Computed values

| Formula | Case | Functional | d(Ti-N) of the new bond, product [Å] |
|---|---|---|---|
| hydroxylated anatase TiO2(001), with 4.7 terminal OH per nm² | reaction OH* + NH3 → NH2* + H2O (surface group's replacement), 1.28 nm² cell | r2SCAN+rVV10 | 1.86 |